Simulation summary

formula, system, method, remark, "core-level Mo 3d5/2 binding energy (from the Fermi level, calibrated to one measured line) [eV]", core-level Mo 3d5/2 binding-energy shift (relative to the substrate's own line) [eV]
adsorbate-free Mo(110), "surface Mo atom (bonded to 10 Mo, and to B and Cl of the adsorbate; level with the adsorbate-free surface's top heavy atom; one of 2 alike) beside the adsorbed product of the step BCl3 → BCl2* + Cl*, coverage 0.89 per nm²", RPBE ΔSCF on r2SCAN+rVV10 geometries, "its lab check passed, but had no case like this; the product may have lower forms", 227.75, -0.15